DFT results

At the a fit to the RPA's screening (on r2SCAN's bands) level, Pb15Tm8SnSb8O48 in P1 shows a screening parameter μ of 1.35 Å⁻¹. According to a fit to the RPA's screening (on r2SCAN's bands), Cu2HgSiTe2Se2 in C2 has a screening parameter μ of 1.19 Å⁻¹. According to a fit to the RPA's screening (on r2SCAN's bands), BaGa<sub>2</sub>As<sub>2</sub> in P2<sub>1</sub>/c, No. 14 has a screening parameter μ of 1.19 Å⁻¹. At the a fit to the RPA's screening (on r2SCAN's bands) level, In<sub>3</sub>Al<sub>8</sub>BiP<sub>12</sub> in P1, No. 1 shows a screening parameter μ of 1.19 Å⁻¹.